DFT results

Within transition-state theory on optB88-vdW//r2SCAN+rVV10, the reaction MoCp2H2 → MoH2(C5H5)* + C5H5* (MoCp2H2 = bis(cyclopentadienyl)dihydridomolybdenum) on TiN (100), bare (surface cell area 1.16 nm², p = 10 Pa) (remark: r2SCAN+rVV10 missed its lab check on sticking probabilities; a higher saddle may lie on the way; crowded by its periodic images; the adsorbed molecule has a nearly broken bond; the product can fall back, so it assumes a further step that takes 1 s) is found to have a log10 of the net rate per site in s⁻¹, ignoring competing reactions (150 °C) of 2.2, a log10 of the net rate per site in s⁻¹, ignoring competing reactions (250 °C) of 1.9, a log10 of the net rate per site in s⁻¹, ignoring competing reactions (350 °C) of 1.7 and a log10 of the net rate per site in s⁻¹, ignoring competing reactions (450 °C) of 1.4.
Within transition-state theory on HSE06-D3(BJ)//r2SCAN+rVV10, the reaction O-[C3H9Si]* + MoO2Br2 → O-MoOBr2(O[C3H9Si])* at a full inhibitor layer of (dimethylamino)trimethylsilane (bound by SiMe3(NMe2) + H* → SiC3H9* + C2H7N; 2.8 per nm²) on amorphous SiO<sub>2</sub> with 4.1 OH/nm² (surface cell area 1.45 nm², p = 10 Pa) (remark: not checked against measurements; one patch of a glass that a learned potential made; the product can fall back, so it assumes a further step that takes 1 s; the slab has a lower form; with estimated vibrations) is found to have a log10 of the net rate per site in s⁻¹, ignoring competing reactions (250 °C) of -12.5, a log10 of the net rate per site in s⁻¹, ignoring competing reactions (400 °C) of -11.5 and a log10 of the net rate per site in s⁻¹, ignoring competing reactions (550 °C) of -12.0.
The reaction OH* + imidazole → N2C3H3* + H2O on amorphous Al<sub>2</sub>O<sub>3</sub> with 7.2 OH/nm² (surface cell area 1.11 nm², p = 10 Pa) was studied in transition-state theory on r2SCAN+rVV10 (remark: this method missed its lab check on sticking probabilities; one patch of a glass that a learned potential made; other bonds change too; the slab has a lower form), where its log10 of the net rate per site in s⁻¹, ignoring competing reactions (150 °C) equals -12.1, its log10 of the net rate per site in s⁻¹, ignoring competing reactions (250 °C) equals -6.7, its log10 of the net rate per site in s⁻¹, ignoring competing reactions (350 °C) equals -4.4 and its log10 of the net rate per site in s⁻¹, ignoring competing reactions (450 °C) equals -3.4.
The reaction C3H9OSi* + H2O → C3H10OSi + OH* at a full inhibitor layer of (diethylamino)trimethylsilane (bound by SiMe3(NEt2) + H* → SiC3H9* + C4H11N; 2.5 per nm²) on amorphous HfO<sub>2</sub> with 6.7 OH/nm² (surface cell area 1.19 nm², p = 10 Pa) was studied in transition-state theory on optB88-vdW//r2SCAN+rVV10 (remark: r2SCAN+rVV10 missed its lab check on layers' densities and losses; one patch of a glass that a learned potential made; the loss may only thin the layer), where its log10 of the net rate per site in s⁻¹, ignoring competing reactions (150 °C) equals 0.1, its log10 of the net rate per site in s⁻¹, ignoring competing reactions (250 °C) equals 0.2, its log10 of the net rate per site in s⁻¹, ignoring competing reactions (350 °C) equals 0.3 and its log10 of the net rate per site in s⁻¹, ignoring competing reactions (450 °C) equals 0.4.
The reaction O-H* + Ru(EtCp)2 → O-Ru(EtCp)* + EtCpH (Ru(EtCp)2 = bis(ethylcyclopentadienyl)ruthenium) at a full inhibitor layer of (dimethylamino)trimethylsilane (bound by SiMe3(NMe2) + H* → SiC3H9* + C2H7N; 3.0 per nm²), less one molecule per cell, on hydroxylated m-ZrO<sub>2</sub>(-111) surface (4.5 bridging OH/nm²) (surface cell area 1.33 nm², p = 10 Pa) was studied in transition-state theory on rev-vdW-DF2//r2SCAN+rVV10 (remark: not checked against measurements; with estimated vibrations), where its log10 of the net rate per site in s⁻¹, ignoring competing reactions (150 °C) equals -28.9, its log10 of the net rate per site in s⁻¹, ignoring competing reactions (250 °C) equals -23.7 and its log10 of the net rate per site in s⁻¹, ignoring competing reactions (350 °C) equals -20.2.
The reaction Hf(NEtMe)4 → Hf(NEtMe)3* + NEtMe* (Hf(NEtMe)4 = tetrakis(ethylmethylamido)hafnium) at a full inhibitor layer of acetic acid (bound by AcOH → C2H3O2* + ½ H2; 7.6 per nm²), less one molecule per cell, on bare Ru(0001) surface (surface cell area 1.57 nm², p = 10 Pa) was studied in transition-state theory on r2SCAN+rVV10 (remark: not checked against measurements; from a constrained structure, not a true saddle; the final products' energy is unknown; with estimated vibrations), where its log10 of the net rate per site in s⁻¹, ignoring competing reactions (150 °C) equals -39.9, its log10 of the net rate per site in s⁻¹, ignoring competing reactions (250 °C) equals -33.6 and its log10 of the net rate per site in s⁻¹, ignoring competing reactions (350 °C) equals -29.3.
The reaction Mo(NMe2)4 → C8H23MoN4* + H* (by C-H scission; Mo(NMe2)4 = tetrakis(dimethylamido)molybdenum) at a full inhibitor layer of (dimethylamino)trimethylsilane (bound by SiMe3(NMe2) → SiC5H14N* + ½ H2; 2.0 per nm²) on bare W(110) (1.48 nm² cell, gas at 10 Pa) was studied in transition-state theory on r2SCAN+rVV10 (remark: not checked against measurements; a product has no bond to the surface, and might desorb; an unconfirmed saddle; with estimated vibrations), where its log10 of the net rate per site in s⁻¹, ignoring competing reactions (150 °C) equals -15.5, its log10 of the net rate per site in s⁻¹, ignoring competing reactions (250 °C) equals -13.7 and its log10 of the net rate per site in s⁻¹, ignoring competing reactions (350 °C) equals -12.5.
The reaction C2H3O* → CH3* + CO* at a full inhibitor layer of acetic acid (bound by AcOH → C2H3O* + O* + ½ H2; 3.9 per nm²) on bare Mo(110) surface (lateral cell area: 1.54 nm²) was studied in transition-state theory on rev-vdW-DF2//r2SCAN+rVV10 (remark: r2SCAN+rVV10 missed its lab check on layers' densities and losses; faster ways of decomposing weren't searched; the product can fall back, so it assumes a further step that takes 1 s; the products may lie far above their lowest places), where its log10 of the net rate per site in s⁻¹, ignoring competing reactions (150 °C) equals -12.2, its log10 of the net rate per site in s⁻¹, ignoring competing reactions (250 °C) equals -9.9, its log10 of the net rate per site in s⁻¹, ignoring competing reactions (350 °C) equals -8.3 and its log10 of the net rate per site in s⁻¹, ignoring competing reactions (450 °C) equals -7.1.